formula & case & functional & remark & initial-state In 1s core-level binding energy shift relative to the In average in the defect-free film [eV] & In 1s binding energy shift without final-state effects, relative to the same atom in the absence of the defect [eV] \\
\hline
amorphous In-Ga-Zn oxide (In:Ga:Zn = 2:1:1) & In atom (neighbours O at 2.14, 2.17, 2.22, 2.26 and 2.31 Å; H at 1.97 Å; nearest metal Zn at 3.02 Å; 1.97 Å from the defect) at an O vacancy holding one H (charge +1; as H on metal; the missing O was bonded to 2 In, 1 Ga and 1 Zn; nearest metals In at 2.1 Å, Zn at 2.2 Å, In at 2.2 Å, Ga at 2.5 Å and Zn at 3.0 Å) & DFT (r2SCAN) & not checked against measurements; a learned potential made the glass; without the cell's charged background, about 0.2 eV higher per unit of positive charge; with the core hole its sign may differ & 0.51 & 0.23 \\
amorphous In-Ga oxide (In:Ga = 2:1) & In atom (neighbours O at 2.10, 2.14, 2.17, 2.19, 2.22 and 2.46 Å; nearest metal In at 3.15 Å; 2.83 Å from the defect) at interstitial H (charge +1; as a hydroxyl; nearest metals Ga at 2.5 Å, Ga at 2.6 Å, In at 2.7 Å, In at 2.8 Å and In at 2.9 Å) & DFT (r2SCAN) & not checked against measurements; a learned potential made the glass; without the cell's charged background, about 0.2 eV higher per unit of positive charge; with the core hole its sign may differ & 0.35 & 0.33 \\
amorphous InGaZnO4 & In atom (bonded to 5 O; 3.67 Å from the defect) at an O vacancy (charge +2; the missing O was bonded to 1 In, 1 Ga and 1 Zn; nearest metals Ga at 2.3 Å, In at 2.5 Å, Zn at 2.7 Å, Ga at 2.7 Å and Ga at 3.2 Å) & DFT (r2SCAN) & not checked against measurements; a learned potential made the glass; without the cell's charged background, about 0.2 eV higher per unit of positive charge; with the core hole its sign may differ & 0.43 & 0.32 \\
amorphous In-Ga-Zn oxide (In:Ga:Zn = 4:2:3) & In atom (neighbours O at 2.15, 2.17, 2.27, 2.28 and 2.31 Å; H at 1.80 Å; nearest metal In at 3.04 Å; 1.8 Å from the defect) at interstitial H (charge -1; as H on metal; nearest metals In at 1.8 Å, Zn at 2.3 Å, In at 2.8 Å, Zn at 3.0 Å and Zn at 3.1 Å) & DFT (r2SCAN) & not checked against measurements; a learned potential made the glass; usually not the lowest form at this charge; without the cell's charged background, about 0.2 eV higher per unit of positive charge; with the core hole its sign may differ & 0.04 & 0.06 \\
amorphous In-Ga-Zn oxide (In:Ga:Zn = 5:1:6) & In atom (bonded to 5 O; to 6 O without the defect; 2.41 Å from the defect) at an O vacancy (charge +2; the missing O was bonded to 2 In and 2 Zn; nearest metals Zn at 2.3 Å, In at 2.4 Å, Zn at 2.5 Å, In at 2.6 Å and Zn at 3.0 Å) & DFT (r2SCAN) & not checked against measurements; a learned potential made the glass; without the cell's charged background, about 0.2 eV higher per unit of positive charge; with the core hole its sign may differ & -0.10 & 0.50 \\
In-Zn-O in the amorphous phase (In:Zn at. ratio 1:1) & In atom (bonded to 5 O and 1 H; to 6 O without the defect; 2.03 Å from the defect) at an O vacancy holding one H (charge -1; as H on metal; the missing O was bonded to 2 In and 1 Zn; nearest metals In at 1.9 Å, Zn at 2.1 Å, In at 2.2 Å, In at 3.2 Å and Zn at 3.6 Å) & DFT (r2SCAN) & not checked against measurements; a learned potential made the glass; the structure isn't a minimum in HSE06; it may ionize in a larger cell; metals trap two of the electrons, and in HSE06 such forms are almost never as stable as charge +1; without the cell's charged background, about 0.2 eV higher per unit of positive charge; with the core hole its sign may differ & -0.05 & 0.59 \\
a-InGaZnO (In:Ga:Zn = 4:1:1) & In atom (with a share of the trapped electrons; neighbours O at 2.07, 2.21, 2.24 and 2.33 Å; nearest metal In at 2.84 Å; 2.47 Å from the defect) at interstitial H (charge -1; as a hydroxyl; nearest metals In at 2.4 Å, In at 2.5 Å, In at 2.8 Å, In at 2.9 Å and In at 2.9 Å) & DFT (r2SCAN) & not checked against measurements; a learned potential made the glass; it may ionize in a larger cell; metals trap two of the electrons, and in HSE06 such forms are almost never as stable as charge +1; includes a lasting rearrangement of the glass; without the cell's charged background, about 0.2 eV higher per unit of positive charge; with the core hole its sign may differ & 0.28 & 0.70 \\
In-Ga-O in the amorphous phase (In:Ga at. ratio 3:1) & In atom (bonded to 5 O; 3.56 Å from the defect) at an O vacancy (charge +2; the missing O was bonded to 3 In and 1 Ga; nearest metals In at 2.4 Å, In at 2.4 Å, In at 2.7 Å, Ga at 3.0 Å and Ga at 3.5 Å) & DFT (r2SCAN) & not checked against measurements; a learned potential made the glass; includes a lasting rearrangement of the glass; without the cell's charged background, about 0.2 eV higher per unit of positive charge; with the core hole its sign may differ & -0.14 & -0.04 \\
a-InGaZnO (In:Ga:Zn = 10:1:1) & In atom (bonded to 5 O; 3.52 Å from the defect) at an O vacancy (charge +2; the missing O was bonded to 3 In and 1 Zn; nearest metals In at 2.5 Å, In at 2.5 Å, In at 2.6 Å, Zn at 2.7 Å and In at 3.3 Å) & DFT (r2SCAN) & not checked against measurements; a learned potential made the glass; without the cell's charged background, about 0.2 eV higher per unit of positive charge; with the core hole its sign may differ & -0.11 & -0.07 \\
a-InGaZnO (In:Ga:Zn = 3:1:2) & In atom (with a share of the trapped electrons; neighbours O at 2.22, 2.25, 2.28 and 2.35 Å; nearest metal In at 3.03 Å; 1.52 Å from the defect) at an O vacancy (charge 0; the missing O was bonded to 2 In and 1 Ga; nearest metals In at 1.5 Å, In at 1.6 Å, Ga at 2.9 Å, Ga at 3.1 Å and In at 3.4 Å) & DFT (r2SCAN) & not checked against measurements; a learned potential made the glass; it may ionize in a larger cell; includes a lasting rearrangement of the glass; with the core hole its sign may differ & 0.37 & 0.30 \\
a-InGaZnO (In:Ga:Zn = 2:2:1) & In atom (bonded to 6 O; 2.82 Å from the defect) at interstitial H (charge -1; as a hydroxyl; nearest metals Zn at 2.5 Å, Ga at 2.5 Å, In at 2.8 Å, Zn at 2.8 Å and In at 3.0 Å) & DFT (r2SCAN) & not checked against measurements; a learned potential made the glass; metals trap two of the electrons, and in HSE06 such forms are almost never as stable as charge +1; without the cell's charged background, about 0.2 eV higher per unit of positive charge; with the core hole its sign may differ & -0.09 & 0.10 \\